Calculated properties

Formula & Symmetry & Functional & Result & experiment \\
\hline
CaLaAgSe3 & P21/m & r²SCAN+rVV10 shifted to the HSE06 gap & refractive index at long wavelengths 2.59; electronic permittivity 6.68; refractive index at 589 nm 2.86; birefringence at long wavelengths 0.035; birefringence at 589 nm 0.059; onset of direct absorption at 1 per μm 2.35 eV & - \\
La6OsI10 & P-1 & r²SCAN+rVV10 shifted to the HSE06 gap & refractive index at long wavelengths 2.61; electronic permittivity 6.83; refractive index at 589 nm 2.23; birefringence at long wavelengths 0.203; birefringence at 589 nm 0.426; onset of direct absorption at 1 per μm 0.80 eV & - \\
U(PO4)Cl & Cmcm & r²SCAN+U shifted to the HSE06 gap & refractive index at long wavelengths 1.84; electronic permittivity 3.40; refractive index at 589 nm 1.88; birefringence at long wavelengths 0.145; birefringence at 589 nm 0.166; Abbe number 28 & - \\
RbAgCdTe2 & I-4m2 & r²SCAN+rVV10 shifted to the HSE06 gap & refractive index at long wavelengths 2.60; electronic permittivity 6.76; refractive index at 589 nm 2.94; birefringence at long wavelengths 0.082; birefringence at 589 nm 0.175; onset of direct absorption at 1 per μm 1.89 eV & - \\
C12H36AgBiI12N4 & P-1 & r²SCAN shifted to the HSE06 gap + spin-orbit coupling & refractive index at long wavelengths 2.09; electronic permittivity 4.38; refractive index at 589 nm 2.44; birefringence at long wavelengths 0.093; birefringence at 589 nm 0.277; onset of direct absorption at 1 per μm 2.07 eV & - \\
C13H7ClF3NO2S & P-1 & r²SCAN+rVV10 shifted to the HSE06 gap & refractive index at long wavelengths 1.85; electronic permittivity 3.44; refractive index at 589 nm 1.94; birefringence at long wavelengths 0.377; birefringence at 589 nm 0.483; Abbe number 10 & - \\
Ca2NiPoO6 & P21/c & r²SCAN+U shifted to the HSE06 gap & refractive index at long wavelengths 2.22; electronic permittivity 4.93; refractive index at 589 nm 2.42; birefringence at long wavelengths 0.023; birefringence at 589 nm 0.028; onset of direct absorption at 1 per μm 2.48 eV & - \\
Sr3GaN3 & R3m & r²SCAN shifted to the HSE06 gap & refractive index at long wavelengths 2.29; electronic permittivity 5.24; refractive index at 589 nm 2.51; birefringence at long wavelengths 0.253; birefringence at 589 nm 0.411; onset of direct absorption at 1 per μm 2.27 eV & - \\
Rb3CuO3 & P-1 & r²SCAN shifted to the HSE06 gap & refractive index at long wavelengths 1.94; electronic permittivity 3.76; refractive index at 589 nm 2.10; birefringence at long wavelengths 0.434; birefringence at 589 nm 0.711; onset of direct absorption at 1 per μm 2.67 eV & - \\
CdZnSe2 & I-42d & r²SCAN+rVV10 shifted to the HSE06 gap & refractive index at long wavelengths 2.49; electronic permittivity 6.18; refractive index at 589 nm 2.76; birefringence at long wavelengths 0.018; birefringence at 589 nm 0.029; onset of direct absorption at 1 per μm 1.94 eV & - \\
Mn3(BO3)2 & Pnnm & r²SCAN+U shifted to the HSE06 gap & refractive index at long wavelengths 1.79; electronic permittivity 3.22; refractive index at 589 nm 1.82; birefringence at long wavelengths 0.017; birefringence at 589 nm 0.017; Abbe number 47 & refractive index = 1.794 (jimboite, at 589 nm, middle principal value) \\
Sr2CuO2IBr & I4mm & r²SCAN+rVV10 shifted to the HSE06 gap & refractive index at long wavelengths 2.11; electronic permittivity 4.47; refractive index at 589 nm 2.32; birefringence at long wavelengths 0.247; birefringence at 589 nm 0.480; onset of direct absorption at 1 per μm 2.57 eV & - \\
Cs3NaNp2S6 & C2/m & r²SCAN+rVV10 shifted to the HSE06 gap & refractive index at long wavelengths 2.15; electronic permittivity 4.64; refractive index at 589 nm 2.28; birefringence at long wavelengths 0.107; birefringence at 589 nm 0.192; onset of direct absorption at 1 per μm 2.57 eV & - \\
TlInF2 & P4mm & r²SCAN+rVV10 shifted to the HSE06 gap & refractive index at long wavelengths 2.54; electronic permittivity 6.48; refractive index at 589 nm 2.92; birefringence at long wavelengths 0.426; birefringence at 589 nm 0.680; onset of direct absorption at 1 per μm 1.57 eV & - \\
Ra2SrUO6 & P21/c & r²SCAN shifted to the HSE06 gap & refractive index at long wavelengths 1.94; electronic permittivity 3.75; refractive index at 589 nm 1.97; birefringence at long wavelengths 0.010; birefringence at 589 nm 0.011; Abbe number 37 & - \\
RbTaSi3O9 & P-6c2 & r²SCAN shifted to the HSE06 gap & refractive index at long wavelengths 1.65; electronic permittivity 2.73; refractive index at 589 nm 1.67; birefringence at long wavelengths 0.025; birefringence at 589 nm 0.029; Abbe number 50 & - \\
AuCrGeSe3 & Cmcm & r²SCAN shifted to the HSE06 gap & refractive index at long wavelengths 3.96; electronic permittivity 15.7; refractive index at 589 nm 4.81; birefringence at long wavelengths 0.499; birefringence at 589 nm 0.493; onset of direct absorption at 1 per μm 1.17 eV & - \\
Rb3CeF6 & Fm-3m & r²SCAN+U shifted to the HSE06 gap & refractive index at long wavelengths 1.41; electronic permittivity 1.98; refractive index at 589 nm 1.42; Abbe number 75; onset of direct absorption at 1 per μm 5.33 eV; computed onset above band gap 2.56 eV & - \\
K2U3O8(IO3)4 & P-1 & r²SCAN shifted to the HSE06 gap & refractive index at long wavelengths 1.90; electronic permittivity 3.63; refractive index at 589 nm 1.95; birefringence at long wavelengths 0.140; birefringence at 589 nm 0.150; Abbe number 28 & - \\
Mg3InGaO6 & R3m & r²SCAN shifted to the HSE06 gap & refractive index at long wavelengths 1.77; electronic permittivity 3.14; refractive index at 589 nm 1.80; birefringence at long wavelengths 0.025; birefringence at 589 nm 0.025; Abbe number 35 & - \\
Ba2SiSe3S & P21/m & r²SCAN+rVV10 shifted to the HSE06 gap & refractive index at long wavelengths 2.28; electronic permittivity 5.22; refractive index at 589 nm 2.39; birefringence at long wavelengths 0.047; birefringence at 589 nm 0.054; Abbe number 16 & - \\
InSe3 & P1 & r²SCAN+rVV10 shifted to the HSE06 gap & refractive index at long wavelengths 3.00; electronic permittivity 8.97; refractive index at 589 nm 3.37; birefringence at long wavelengths 0.342; birefringence at 589 nm 0.794; onset of direct absorption at 1 per μm 1.00 eV & - \\
ordered Hg0.5Cd0.5Te & I-42d & r²SCAN+rVV10 shifted to the HSE06 gap & refractive index at long wavelengths 3.08; electronic permittivity 9.48; refractive index at 589 nm 3.40; birefringence at long wavelengths 0.000; birefringence at 589 nm 0.010; onset of direct absorption at 1 per μm 0.79 eV & - \\
FrCaAlF6 & Imma & r²SCAN shifted to the HSE06 gap & refractive index at long wavelengths 1.46; electronic permittivity 2.12; refractive index at 589 nm 1.46; birefringence at long wavelengths 0.004; birefringence at 589 nm 0.004; Abbe number 100 & - \\